Computed values

Formula & Symmetry & Theory & Remark & ΔE_f [eV atom⁻¹] \\
\hline
CsRbKCdF5 & Imm2, No. 44 & PBEsol & - & -2.56 \\
La5AgIn4 & P4/mmm, No. 123 & r2SCAN & - & -0.57 \\
MnSeF & P3m1 & HSE06 & doubtful: it includes the strain energy of another functional's geometry & -1.49 \\
W6PdIr & Pm-3 & OFR2 & - & 0.10 \\
NaTl2BiI6 & R3 & r2SCAN & - & -0.93 \\
ordered Ge0.375Sn0.375Si0.25 & Cm, No. 8 & PBEsol & - & 0.06 \\
VCo3Ga2 & P4/mmm, No. 123 & HSE06 & doubtful: it includes the strain energy of another functional's geometry & 0.03 \\
ordered SnSe0.25S0.75Te & Cm, No. 8 & LDA & doubtful: it includes the strain energy of another functional's geometry & -0.25 \\